Crystal & Theory & Remark & Result \\
\hline
hexagonal NbN(101̄1) on top of GdScO₃(001) & r2SCAN+rVV10 with HSE06 band edges & this method failed a lab check: a barrier's change between two metals on one substrate; 4f levels left out & electron barrier 2.22 eV; hole barrier 4.06 eV \\
RuO₂(101) on top of Ba₂NF(101̄4) & r2SCAN+rVV10 with HSE06 band edges & this method failed a lab check: a barrier's change between two metals on one substrate & electron barrier 0.906 eV; hole barrier 0.932 eV \\
Pmmn Ag3Sn(100) on R-3m Al4C3(0001) & r2SCAN+rVV10 with HSE06 band edges & this method failed a lab check: a barrier's change between two metals on one substrate & electron barrier 1.17 eV; hole barrier 0.977 eV \\
monolayer InSe on ZrTe2 & r2SCAN+rVV10 with HSE06 band edges & this method failed a lab check: a barrier's change between two contacts, against spectra & electron barrier 0.959 eV; hole barrier 1.45 eV \\
Na(110) on top of YCuS₂(100) & r2SCAN+rVV10 with HSE06 band edges & this method failed a lab check: a barrier's change between two metals on one substrate & electron barrier 0.181 eV; hole barrier 2.47 eV \\
Nb₃Al₂C(100) on top of AlF₃(011̄2) & r2SCAN+rVV10 with HSE06 band edges & this method failed a lab check: a barrier's change between two metals on one substrate & electron barrier 3.71 eV; hole barrier 7.04 eV \\
Ag(111) on top of Ca₄As₂O(001), fit 2 & r2SCAN+rVV10 with HSE06 band edges & this method failed a lab check: a barrier's change between two metals on one substrate & electron barrier 0.632 eV; hole barrier 1.23 eV \\
Au(100) on top of CaO₂(001) & r2SCAN+rVV10 with HSE06 band edges & this method failed a lab check: a barrier's change between two metals on one substrate & electron barrier 2.92 eV; hole barrier 2.19 eV \\
P63/mmc Zr(10-10) on Fm-3m MgO(100), fit 2 & r2SCAN+rVV10 with HSE06 band edges & this method failed a lab check: a barrier's change between two metals on one substrate & electron barrier 1.95 eV; hole barrier 4.75 eV \\
P63/mmc Ti2AlN(0001) on Fm-3m ZrO2(111) & r2SCAN+rVV10 with HSE06 band edges & this method failed a lab check: a barrier's change between two metals on one substrate & electron barrier 0.701 eV; hole barrier 4.29 eV \\
Zr(101̄0) on top of Ba₂OTe(001) & r2SCAN+rVV10 with HSE06 band edges & this method failed a lab check: a barrier's change between two metals on one substrate & electron barrier 0.0969 eV; hole barrier 2.32 eV \\
Cu(100) on top of CaSb₂O₆(101̄2), fit 2 & r2SCAN+rVV10 with HSE06 band edges & this method failed a lab check: a barrier's change between two metals on one substrate & electron barrier 0.284 eV; hole barrier 4.52 eV \\
Cr(100)/1L MoTe₂ junction & r2SCAN+rVV10 with HSE06 band edges & the sheet didn't stay whole; this method failed a lab check: a barrier's change between two contacts, against spectra & electron barrier 0.680 eV; hole barrier 0.696 eV \\
Fe3Si on InAlAs2(001) & r2SCAN with HSE06 band edges & this method failed a lab check: a barrier's change between two contacts on one III–V crystal; this method failed a lab check: a barrier's change between two nitrides or other such compounds on Si or Ge & electron barrier 0.448 eV; hole barrier 0.912 eV \\
Pb(001) in contact with LaAlO₃(112̄0) & r2SCAN+rVV10 with HSE06 band edges & - & electron barrier 1.56 eV \\
Im-3m W(100) on Cmcm CaSO4(010) & r2SCAN+rVV10 with HSE06 band edges & this method failed a lab check: a barrier's change between two metals on one substrate & electron barrier 2.48 eV; hole barrier 5.74 eV \\